Task: estimate the PBEsol+D3(BJ) result for CdZn$_{4}$S$_{2}$Se$_{3}$ (Imm2, orthorhombic) (biaxially strained by -1% in the (100) plane).
Answer: mean atomic volume 21.2 A^3/atom

Task: estimate the SOGGA result for Pb$_{2}$ZrO$_{2}$Se$_{2}$ (I4/mmm, tetragonal).
Answer: mean atomic volume 19.7 A^3/atom

Q: What does HSE06 give for FrRb$_{2}$TaTe$_{4}$ (P-42m, tetragonal) (P222 chemical order, 67% hetero-pairs)?
A: The mean atomic volume is 47.2 A^3/atom.

Task: estimate the HSE06 result for TaWRhNi$_{5}$ (Amm2, orthorhombic).
Answer: mean atomic volume 12.2 A^3/atom

Q: What does SevenNet-0 (machine-learned potential) give for RbLiH$_{2}$Br$_{2}$Cl$_{2}$ (C2, monoclinic) ([010] axis strained uniaxially by -2.4%)?
A: The mean atomic volume is 27.3 A^3/atom.

Task: estimate the HSE06 result for RuAgF6 (P-31c) (at 10 GPa).
Answer: mean atomic volume 12.3 A^3/atom

Task: estimate the HSE06 result for Pb2CdSnS4 (R3m).
Answer: mean atomic volume 24.4 A^3/atom

Q: What does r²SCAN give for La$_{3}$FeO$_{6}$ (Cmc2$_{1}$, orthorhombic)?
A: The mean atomic volume is 15.8 A^3/atom.